compound  symmetry  system  method  remark  result
3C-silicon carbide  No. 216  point defect Ag(Si), 3C polytype, charge +1, spin 1, about C3v symmetry, nucleus: C with 4 Si at 1.89 Å, 2.92 Å from the atom with the most spin, mean of 3 alike  DD-PBE0 on HSE06 geometries  -  isotropic ¹³C hyperfine coupling a 4.10 MHz; axial ¹³C hyperfine coupling b (A∥ = a + 2b) 1.68 MHz; net spin on the atom (in its Voronoi cell) 0.029 electrons
carbon (C)  No. 227  nearest-neighbor C(i)–As(C) pair, charge +2, spin 1/2, about Cs symmetry, nucleus: C with 4 C at 1.48 to 1.58 Å, 2.2 Å from the atom with the most spin, mean of 2 alike  r2SCAN on HSE06 geometries  in a test radical the isotropic part was over 25% off the all-electron value  isotropic ¹³C hyperfine coupling a 27.0 MHz; axial ¹³C hyperfine coupling b (A∥ = a + 2b) 2.54 MHz